Calculated properties

the ring species cyclo[CH(CH₃)CH₂CH₂CH₂CH₂] adsorbed on Si-terminated PtSi(011), axes ordered b < a < c was studied in rev-vdW-DF2 (remark: this method missed its lab check on binding energies), where its G_ads (harmonic), 10 Pa, 200 °C equals 0.70 eV, its G_ads (harmonic), 10 Pa, 300 °C equals 0.94 eV and its G_ads (harmonic), 10 Pa, 400 °C equals 1.18 eV.
Within detailed balance with unit sticking on RPBE//rev-vdW-DF2, CO(ads) on W(110) (remark: the same calculation in rev-vdW-DF2 missed its lab check on binding energies) is found to have a common logarithm of the desorption rate coefficient k_des in s⁻¹ at 200 °C of 0.5, a common logarithm of the desorption rate coefficient k_des in s⁻¹ at 300 °C of 3.2 and a common logarithm of the desorption rate coefficient k_des in s⁻¹ at 400 °C of 5.1.
Within r2SCAN on HSE06 geometries, interstitial O next to interstitial O in α-quartz SiO2 (P3221) (charge 0, spin 1, about C1 symmetry, nucleus: O with 2 Si at 1.61 to 1.62 Å, 3.2 Å from the atom with the most spin) is found to have a ¹⁷O quadrupolar coupling constant C_Q of -5.34 MHz and a spin density integrated over the atom's Voronoi cell of 0.009 electrons.
Within RPBE//rev-vdW-DF2, the reaction CH3CH(CH3)NCHCHNC(CH)CH3* → CH3CH(CH3)NCCHNC(CH)CH3* + H* on Al/Co-terminated CoAl(110) (remark: not checked against measurements; the program warned about an electronic state) is found to have a reaction energy with each species adsorbed separately of -0.47 eV.